BiAsN$_2$F$_2$ (#15), +4.5% shear strain between [001] and [010] / PBE+D3(BJ) (remark: doubtful: the k-points may have missed a band edge, or a crossing of bands) / effective mass of electrons 0.83 m₀
Pt$_2$AlAgF$_{12}$ (#2) / DFT-r2SCAN (remark: doubtful) / effective mass of electrons 4.23 m₀